Br5 Sb1 Tl2 [No. 5] / r²SCAN+rVV10 shifted to the HSE06 gap / long-wavelength index of refraction: 2.19 / high-frequency dielectric constant: 4.82 / refractive index at a wavelength of 589 nm: 2.73 / double refraction at long wavelengths: 0.104 / Δn at 589 nm: 1.126 / direct optical absorption onset E_onset at 1 μm⁻¹: 2.06 eV
C₁₀H₁₂CdCl₂CuN₄O₇ [No. 2] / r²SCAN+rVV10 shifted to the HSE06 gap / long-wavelength index of refraction: 1.74 / high-frequency dielectric constant: 3.01 / refractive index at a wavelength of 589 nm: 1.78 / double refraction at long wavelengths: 0.296 / Δn at 589 nm: 0.326 / νd: 24
CsTcH2Br8 [P-1] / r²SCAN+rVV10 shifted to the HSE06 gap / long-wavelength index of refraction: 2.30 / high-frequency dielectric constant: 5.30 / refractive index at a wavelength of 589 nm: 2.39 / double refraction at long wavelengths: 0.419 / Δn at 589 nm: 0.544 / direct optical absorption onset E_onset at 1 μm⁻¹: 1.00 eV
Cu2 Hg1 S4 Si1 [No. 121] / r²SCAN shifted to the HSE06 gap / long-wavelength index of refraction: 2.70 / high-frequency dielectric constant: 7.30 / refractive index at a wavelength of 589 nm: 3.00 / double refraction at long wavelengths: 0.073 / Δn at 589 nm: 0.224 / direct optical absorption onset E_onset at 1 μm⁻¹: 1.59 eV